Calculated properties

| compound | symmetry | case | functional | remark | result |
|---|---|---|---|---|---|
| Al<sub>2</sub>NP | R3m, No. 160 | P = 10 GPa | DFT (PBEsol) | - | wavenumber of the lowest-lying optical phonon at the Brillouin zone centre (negative if imaginary) 139.8 cm⁻¹ |
| Ca<sub>2</sub>In<sub>4</sub>SO<sub>7</sub> | R3m, No. 160 | - | r2SCAN+D3(BJ)-ATM | without LO-TO splitting | top zone-centre optical mode 578 cm⁻¹ |
| ordered ZnS<sub>0.25</sub>Se<sub>0.25</sub>Te<sub>0.5</sub> | Cm, No. 8 | uniaxially strained by +3% along [010], zero transverse strain | hybrid DFT (HSE06) | - | calculated band-gap energy 1.2 eV |
| WTe<sub>2</sub> | R3m, No. 160 | - | hybrid DFT (HSE06) | - | calculated smallest valence-to-conduction band gap at the same k-point 1.448 eV |
| YHfPt<sub>4</sub>Al<sub>2</sub> | P-6m2, No. 187 | - | hybrid DFT (HSE06) | - | density of states within about 0.2 eV of the Fermi energy 0.478 states/eV per atom |
| Mg2BeHgZn2S6 | C2 | - | DFT (PBEsol) | - | polycrystalline shear wave velocity 2.600 km/s; Debye temperature (elastic) 318.9 K |
| ordered CdIn<sub>1.5</sub>Al<sub>0.5</sub>O<sub>4</sub> | R-3m, No. 166 | - | PET-OMAD-S (machine-learned potential) | - | wavenumber of the lowest-lying optical phonon at the Brillouin zone centre (negative if imaginary) 86.65 cm⁻¹; average lattice thermal conductivity at 300 K 10.71 W/(m K); κ<sub>ph</sub>(300 K) perpendicular to the c axis 10.44 W/(m K); lattice thermal conductivity in the c direction at 300 K 11.26 W/(m K); directionally averaged lattice thermal conductivity at 300 K without isotope scattering 10.83 W/(m K) |
| Sr4RuN4 | C2/c | - | hybrid DFT (HSE06) | - | enthalpy of formation -0.4 eV/atom |
| Nb<sub>2</sub>Ni<sub>3</sub>Co | R-3m, No. 166 | P = 2.5 GPa | hybrid DFT (HSE06) | - | volume 12 Å³/atom |
| VW2N3 | P-62c | - | SCAN+rVV10 | doubtful: it includes the strain energy of another functional's geometry | enthalpy of formation -0.7 eV/atom |
| BiAlO2S | P4mm | - | BLYP | - | volume 16 Å³/atom |
| Ba4SnSiSe8 | Pm | - | DFT (r2SCAN) | - | effective mass of electrons 0.49 m_e |